DFT results

compound & space group & case & theory & remark & result & measured \\
\hline
LaPdGa6 & P4/mmm & neutral Pd-on-Ga antisite (next to 3 Ga and 2 Pd), 32-atom cell & DFT (PBE) & - & electronic DOS in a window of about ±0.4 eV centered on the Fermi energy 0.345 states/eV per atom & - \\
orthorhombic SnGeSi & Pmm2 & - & r2SCAN meta-GGA & - & length of lattice vector a 4.139 Å; b-axis lattice constant 4.170 Å; lattice parameter c 17.75 Å & - \\
α-vanadia & - & (010) face, 11.6 Å film & DFT (PBEsol) & - & electron affinity 5.44 eV & V2O5 (Pmmn): electron affinity 6.46 eV \\
tetragonal NaLiAsPN$_4$ & I-4 & (100) face, 9.9 Å film & DFT (PBEsol) & - & mean NN distance 1.788 Å; slab thickness between the outermost nuclei 10.57 Å; minimum nearest-neighbour distance 1.550 Å & - \\
B1 strontium monosulfide & - & N incorporated on the S sublattice (N$_{S}$), 1 in 27 & r2SCAN meta-GGA & doubtful & maximum spin magnetic moment on a single atom 0.874 Bohr magnetons & - \\
cubic chromium monosilicide & P2$_1$3 & (001) face, 4.5 Å film & DFT-LDA & - & vacuum work function 4.81 eV & CrSi (P213): work function 3.47 eV (298 K) \\
cubic Nb$_3$Sb & Pm-3n & - & WC & doubtful: it includes the strain energy of another functional's geometry & formation energy -0.32 eV per atom & - \\
FeCoNi & P3m1 & - & DFT (PBEsol) & - & stiffness matrix element C12 159.2 GPa; stiffness matrix element C13 113.3 GPa; stiffness matrix element C33 393.4 GPa; stiffness matrix element C44 48.70 GPa; maximum spin magnetic moment on a single atom 2.303 Bohr magnetons & - \\